First-principles data

At the SevenNet-0 (machine-learned potential) level, ordered CdSe0.25Te0.75 (P4/mmm) shows a softest optical mode frequency at q = 0 (negative if unstable) of -40.01 cm^-1.

According to r2SCAN, Sr2BaS3 (P-3m1) has a softest optical mode frequency at q = 0 (negative if unstable) of 74.40 cm^-1, an isotropic average of the lattice thermal conductivity tensor at 300 K of 5.251 W/m·K, a lattice thermal conductivity perpendicular to the c axis at 300 K of 5.224 W/m·K, a lattice thermal conductivity parallel to c (300 K) of 5.305 W/m·K and a direction-averaged lattice contribution to the thermal conductivity at 300 K with every element isotopically pure of 5.281 W/m·K.

At the rVV10 level, Nb2HfS6 (P-31m) shows a softest optical mode frequency at q = 0 (negative if unstable) of 85.31 cm^-1.

According to r2SCAN, Al2Te3 (Cc) (at 2 GPa) has a softest optical mode frequency at q = 0 (negative if unstable) of 46.07 cm^-1, a mean high-frequency relative permittivity of 7.511 and a n∞ (orientational average) of 2.741.

At the PBEsol level, HfTiIn (P4/nmm) shows a softest optical mode frequency at q = 0 (negative if unstable) of 66.18 cm^-1.

At the r2SCAN level, In4B2As3Sb3 (P3m1) shows a softest optical mode frequency at q = 0 (negative if unstable) of 23.94 cm^-1.

According to PBEsol, Li2LaScTe4 (P2/m) has a softest optical mode frequency at q = 0 (negative if unstable) of 45.13 cm^-1.

According to PET-MAD-S 1.6 (machine-learned potential), ordered CdS0.5Se0.25Te0.25 (P-4m2) has a softest optical mode frequency at q = 0 (negative if unstable) of 36.39 cm^-1, an isotropic average of the lattice thermal conductivity tensor at 300 K of 5.017 W/m·K, a lattice thermal conductivity perpendicular to the c axis at 300 K of 5.258 W/m·K, a lattice thermal conductivity parallel to c (300 K) of 4.535 W/m·K and a direction-averaged lattice contribution to the thermal conductivity at 300 K with every element isotopically pure of 5.114 W/m·K.

At the r2SCAN+D4 level, Mg2In3GaO8 (R-3m) shows a softest optical mode frequency at q = 0 (negative if unstable) of 88.67 cm^-1, a mean high-frequency relative permittivity of 3.620, a n∞ (orientational average) of 1.903 and a birefringence n∥ − n⊥ relative to the optic axis of 0.003.

According to r2SCAN+rVV10, MoHfSe2Te2 (P-3m1) has a softest optical mode frequency at q = 0 (negative if unstable) of 23.11 cm^-1.

At the PBEsol level, zircon-type VLuO4 (+2.4% axial strain in the [001] direction) shows a softest optical mode frequency at q = 0 (negative if unstable) of 98.03 cm^-1, a mean high-frequency relative permittivity of 4.502, a n∞ (orientational average) of 2.122 and a birefringence n∥ − n⊥ relative to the optic axis of 0.193.

According to r2SCAN+D3(BJ), InGaSe2I2 (Cm) (+1.5% biaxial strain in the (010) plane, other dimensions held) has a softest optical mode frequency at q = 0 (negative if unstable) of 25.86 cm^-1.